With rev-vdW-DF2, we obtain for adsorbed N2H4 on Mo(110) with preadsorbed CH2CHCHCH2 at 1.8 per nm² (in-plane cell area 1.12 nm²) (remark: the layer has a lower arrangement that the search missed) a d(N_ads–Mo_surf), shortest of 2.30 Å, a longest N-H bond length in the adsorbate of 1.04 Å and an intra-adsorbate N–N bond length of 1.46 Å.